{"compound": "Se₂SnTa", "space_group": "P-6m2", "system": "(11-20) facet, film thickness 5.1 Å", "method": "r²SCAN", "average distance from each atom to its closest neighbor [Å]": 2.637, "film thickness t from the outermost nuclear positions [Å]": 3.896, "minimum interatomic distance [Å]": 2.490}